Simulation summary

formula & system & functional & bond length from In to the ligand's sulfuryl O [Å] & length of the shortest In–OH₂ bond [Å] & largest In–O$_w$ bond distance [Å] \\
\hline
aqueous [In(SO4)(H2O)5]⁺ & octahedral, singlet, ligand bound by 1 sulfuryl O; ligand, in any protonation state: sulfate & B3LYP-D4/C-PCM with no outer waters & 2.134 & 2.201 & 2.214 \\